1. MnP-type FeAs (Pnma), +3.6% shear strain between [001] and [100]: PBE (remark: doubtful) density of states within about 0.2 eV of the Fermi level 0.293 states/eV per atom
2. TiHfSi2 (#65): LDA density of states within about 0.2 eV of the Fermi level 0.528 states/eV per atom
3. SrPd2Ge2 (I4/mmm): optB88-vdW density of states within about 0.2 eV of the Fermi level 0.569 states/eV per atom
4. PdCoPt2Ge2Si2 (#6): PBEsol density of states within about 0.2 eV of the Fermi level 0.294 states/eV per atom
5. V2C (#164): PBE density of states within about 0.2 eV of the Fermi level 0.533 states/eV per atom, mean Fermi velocity 2.109 10⁵ m/s
6. IrO2 (#136), uniaxial strain ∥ [001]: +1%: LDA density of states within about 0.2 eV of the Fermi level 0.448 states/eV per atom, energy relative to the unstrained cell 1.900 meV/atom, uniaxial stress, positive in tension 5.964 GPa
7. α-Sc: r2SCAN density of states within about 0.2 eV of the Fermi level 1.936 states/eV per atom, mean Fermi velocity 2.358 10⁵ m/s
8. Si5C3 (#8), +2.25% [001]/[010] shear strain: optB88-vdW density of states within about 0.2 eV of the Fermi level 0.100 states/eV per atom, energy relative to the unstrained cell 2.550 meV/atom, shear stress 2.903 GPa
9. WZrC2 (#187), (0001) biaxial strain, ε = +2.4%: rev-vdW-DF2 density of states within about 0.2 eV of the Fermi level 0.656 states/eV per atom, mean Fermi velocity 2.925 10⁵ m/s, energy relative to the unstrained cell 23.78 meV/atom, mean in-plane stress, positive in tension 12.88 GPa
10. LaB6 (#221): r2SCAN+rVV10 density of states within about 0.2 eV of the Fermi level 0.122 states/eV per atom, shear modulus (Hill average) 139.3 GPa, Young's modulus (Hill average) 332.9 GPa, elastic constant C11 497.3 GPa, elastic constant C12 24.43 GPa, elastic constant C44 96.28 GPa; vs expt.: Young's modulus = 479 GPa (298 K), C11 = 453 GPa, C12 = 18 GPa (single crystal, 200 K, ultrasonic), C44 = 84 GPa (single crystal, 200 K, ultrasonic)
11. MoW (#65): WC density of states within about 0.2 eV of the Fermi level 0.539 states/eV per atom, mean Fermi velocity 7.702 10⁵ m/s
12. HfTaSe4 (#10), +1.5% [010]/[001] shear strain: PBE+D3(BJ) density of states within about 0.2 eV of the Fermi level 0.353 states/eV per atom, energy relative to the unstrained cell 0.830 meV/atom, shear stress 0.808 GPa
13. VCrH (Cm): LDA density of states within about 0.2 eV of the Fermi level 0.624 states/eV per atom, mean Fermi velocity 2.792 10⁵ m/s
14. NiZnSb2 (#164), in the AuNiSb2 lattice: PBEsol density of states within about 0.2 eV of the Fermi level 0.430 states/eV per atom, mean Fermi velocity 5.999 10⁵ m/s
15. rutile-type RuO2, pressurized to 9 GPa: LAK density of states within about 0.2 eV of the Fermi level 0.439 states/eV per atom
16. WTiC2 (#123): PBEsol density of states within about 0.2 eV of the Fermi level 0.368 states/eV per atom, mean Fermi velocity 7.129 10⁵ m/s, shear modulus (Hill average) 233.2 GPa, Young's modulus (Hill average) 569.0 GPa, elastic constant C11 632.4 GPa, elastic constant C12 256.0 GPa